compound & symmetry & functional & remark & formation energy [eV per atom] \\
\hline
Ge2PbS3 & P-3m1 & HSE & doubtful: it includes the strain energy of another functional's geometry & -0.23 \\
intermetallic Mn3CoNi4 & I4/mmm & SevenNet-0 (machine-learned potential) & doubtful: it relaxed to a cell whose proportions differ from the given one's by over 8% & -0.01 \\